First-principles data

Ba3SrSn2Te6 (P1); DFT-r2SCAN (remark: doubtful: the cells may differ in a second way, such as a distortion that only some of them made, so their differences needn't come from the stated change); mixing energy relative to Ba2SnTe3 and Sr2SnTe3 in the C2/c structure: 1.454 meV/atom
monoclinic barium strontium tin telluride BaSrSnTe3 (C2); Hartree-Fock (remark: doubtful: it includes the strain energy of another functional's geometry); mixing energy relative to Ba2SnTe3 and Sr2SnTe3 in the C2/c structure: 10.60 meV/atom